DFT results

At the r2SCAN+rVV10 level, Re lattice-matched in-plane to an Ir(110) substrate shows a coherency strain relative to fcc (110) with the same volume per atom (tensile positive) of -1.2 %.

At the r2SCAN+rVV10 level, Ag lattice-matched in-plane to an Al(111) substrate shows an ε∥ vs. own fcc (111) (+ tensile, − compressive) of -2.1 %.

At the r2SCAN+rVV10 level, Ti lattice-matched in-plane to an Ag(100) substrate shows a coherency strain relative to fcc (100) with the same volume per atom (tensile positive) of -0.4 %.

According to r2SCAN+rVV10, V lattice-matched in-plane to an Ta(100) substrate has an in-plane biaxial strain relative to the film's own bulk bcc (100) (positive = tensile) of 10.7 %.

At the r2SCAN+rVV10 level, Ir lattice-matched in-plane to an Cu(100) substrate shows an ε∥ vs. own fcc (100) (+ tensile, − compressive) of -7.1 %.

According to r2SCAN+rVV10, Al lattice-matched in-plane to an Rh(100) substrate has an ε∥ vs. own fcc (100) (+ tensile, − compressive) of -5.0 %.

According to r2SCAN+rVV10, pseudomorphic tungsten on the bare (100) face of cubic-phase TaN has an in-plane biaxial strain relative to the film's own bulk bcc (100) (positive = tensile) of -1.9 %.

According to r2SCAN+rVV10, Ir lattice-matched in-plane to an Zn(0001) substrate has an ε∥ vs. own fcc (111) (+ tensile, − compressive) of -4.3 %.

At the r2SCAN+rVV10 level, Nb lattice-matched in-plane to an Al(110) substrate shows a coherency strain relative to fcc (110) with the same volume per atom (tensile positive) of -3.9 %.

At the r2SCAN+rVV10 level, pseudomorphic Al on bare MgO(100) shows an ε∥ vs. own fcc (100) (+ tensile, − compressive) of 5.2 %.

According to r2SCAN+rVV10, pseudomorphic Rh/TiN(111) with a clean, Ti-terminated substrate has an ε∥ vs. own fcc (111) (+ tensile, − compressive) of 11.5 %.

According to r2SCAN+rVV10, an epitaxial Al film lattice-matched in plane to single-layer MoS2 has an ε∥ vs. own fcc (111) (+ tensile, − compressive) of 12.5 %.

According to r2SCAN+rVV10, an epitaxial Pb film lattice-matched in plane to single-layer WSe2 has an ε∥ vs. own fcc (111) (+ tensile, − compressive) of -5.8 %.

According to r2SCAN+rVV10, Cu lattice-matched in-plane to an Re(0001) substrate has an ε∥ vs. own fcc (111) (+ tensile, − compressive) of 9.3 %.

At the r2SCAN+rVV10 level, pseudomorphic tantalum on the bare (100) face of cubic-phase TaN shows an in-plane biaxial strain relative to the film's own bulk bcc (100) (positive = tensile) of -5.8 %.

At the r2SCAN+rVV10 level, Ru lattice-matched in-plane to an Au(100) substrate shows a film strain from lattice misfit, bcc (100) at the same volume per atom as the unstrained state (positive for tension) of -3.1 %.